{"compound": "CuAu5", "space_group": "P-62m", "method": "linear response in PBEsol", "electron-phonon mass enhancement parameter λ": 0.22}
{"compound": "AsCl5", "space_group": "Pmmn", "method": "r2SCAN", "crystal density [g cm⁻³]": 2.33, "energy relative to the most stable decomposition products [meV/atom]": 17, "crystal binding energy relative to isolated atoms [eV atom⁻¹]": 2.14}